DFT results

[r²SCAN+rVV10 with HSE06 band edges] hexagonal AlN(101̄0)/orthorhombic ScAlN₂(100) [wurtzite (11-20)]: valence band offset (film relative to the substrate) = -2.15 eV, conduction band offset (film relative to the substrate) = -0.715 eV
[DFT (r2SCAN)] LaRbS₂ (space group R3̄m): work of adhesion at the interface with Ag(001) calculated with the r2SCAN functional = 0.44 J/m2, specific interfacial energy in contact with silver (001) using the r2SCAN functional = 0.93 J/m2, ratio of work of adhesion to work of cohesion for the interface with Ag(001) (DFT-r2SCAN) = 0.22